Simulation summary

| Formula | Space group | Theory | ΔH_f [eV/atom] |
|---|---|---|---|
| In2Ge3Sb2 | Pmn2_1 | r2SCAN+rVV10 | -0.04 |
| MgMn2Pd3 | C2/m | r2SCAN | -0.58 |
| HfAgSn2 | I4/mmm | r2SCAN | -0.01 |
| LaMoGa | Cmcm | r2SCAN | -0.41 |